DFT results

Q: What does transition-state theory on rev-vdW-DF2//r2SCAN+rVV10 give for the reaction O-H* + AlHMe2 → O-AlMe2* + H2 (first ligand exchange) on α-cristobalite SiO₂(101) at a hydroxyl coverage of 4.9 nm⁻² (one OH per silanol Si) (1.63 nm² cell) (remark: r2SCAN+rVV10 missed its lab check on barriers)?
A: The log10 of the rate of crossing the barrier in s⁻¹ (from the gas at 1 Torr, per free site, 400 °C) is 4.2, the log10 of the rate constant of crossing the barrier in s⁻¹ (from the adsorbed state, 100 °C) is 5.9, the log10 of the rate constant of crossing the barrier in s⁻¹ (from the adsorbed state, 200 °C) is 7.3, the log10 of the rate constant of crossing the barrier in s⁻¹ (from the adsorbed state, 300 °C) is 8.3 and the log10 of the rate constant of crossing the barrier in s⁻¹ (from the adsorbed state, 400 °C) is 9.0.